PBEsol on r2SCAN geometries gives Fe migration by the vacancy mechanism in Re in P63/mmc (on Re's site, paired with a vacancy of Re) a transition-state iron magnetic moment of 0 μ_B.
DFT-r2SCAN gives Fe on Al's site in V2AlC in P63/mmc a μ(Fe) of 2.85 μ_B, a defect relaxation volume of -1.0 Å³, a closest Fe-V contact of 2.72 Å and a closest Fe-Al contact of 2.82 Å.